theta-Al2O3, beryllium–vacancy defect pair (Be_Al–V_Al), at the energy minimum of the migration path; r2SCAN meta-GGA (remark: the pair may not be bound; a rival form or path lies close; an unsure charge correction; not checked against measurements); relaxation volume in charge state -4 with the Fermi level at the valence band maximum: -3.5 Å^3; ΔV_rel (q = -4, E_F = E_C): -32.3 Å^3